crystal & system & theory & remark & segregation energy from an interstitial site in bulk WSi2 (negative if bound) (most stable site) [eV] \\
\hline
interstitial N at the (211) twin boundary in C11b WSi2 & one solute atom per 0.85 nm² & DFT (PBEsol) & not checked against measurements & -1.84 \\
interstitial N at the coincidence interface of tetragonal WSi$_{2}$(110) with Ti-terminated TiN(111) & one solute per 0.71 nm² of interface, lattice-matched at 4:9 surface cells with a 0.2° twist, mismatch strain of 1.2% and 0.4% taken up by TiN & DFT (r2SCAN) & not checked against measurements; an idealized interface, with no sites tried inside the TiN & -3.96 \\